Simulation summary

Compound, Space group, Theory, Bulk modulus B [GPa]
In2Al3As5, #44, PET-MAD-S 1.6 (machine-learned potential), 63
SrBaCu2As2, #164, PET-OMat-S (machine-learned potential), 54
Ti2Pt2GeSi, #115, SevenNet-l3i5 (machine-learned potential), 150
Zr2NbNi2, Immm, DFT (PBEsol), 154
Mg2Pt4Pd2B, #139, DFT (PBEsol), 192
Zr3NiAgCuAl3, #174, EAM (force field), 105
La2BCl, R-3m, hybrid DFT (HSE06), 45
Li4Al4SiGe3, #215, DFT (PBEsol), 62
Cu8Co, I4/mmm, PET-OMat-S (machine-learned potential), 147
MgAg2SiSe4, #31, hybrid DFT (HSE06), 48
CaGeAs2O8, #12, MACE-MPA-0 (machine-learned potential), 66
CdMg3O4, Cmmm, BEEF-vdW, 139
Ti3GaC, #221, PET-OMAD-S (machine-learned potential), 147
CdZn3S3Se, #160, SevenNet-0 (machine-learned potential), 62
In2Ga2NAs3, #8, DFT (PBEsol), 73
ScNiZn4, #187, DFT (PBEsol), 114
Ba2Cu3AgO4, #12, MACE-MPA-0 (machine-learned potential), 59
Pd2Au2Zn, I4/mmm, HISS, 151
Cs3TlCl4, #139, PET-OMat-S+D3(BJ) (machine-learned potential), 15
half-Heusler HfIrBi, -, N12, 148
BaCa3CdTe5, Cm, PET-OMAD-S+D3(BJ) (machine-learned potential), 43
WFe5, #189, DFT (r2SCAN), 315
Ta2V3Co, #166, hybrid DFT (HSE06), 236
BeZnIBr3, P1, SevenNet-l3i5+D3(BJ) (machine-learned potential), 11
LaTi2TaO8, #119, PET-OMat-S+D3(BJ) (machine-learned potential), 179
RbLiWO4, #82, DFT-LDA, 33
SrZrGe2O7, #5, DFT (PBEsol), 114
MnReAl10, #44, DFT (PBEsol), 129
VNi5, #12, PET-OMat-S (machine-learned potential), 201
IrRh7, Fm-3m, PET-MAD-S 1.6 (machine-learned potential), 252
InMgF3, #221, PET-MAD-S 1.6 (machine-learned potential), 72
Au4SnIn, #65, DFT (PBEsol), 113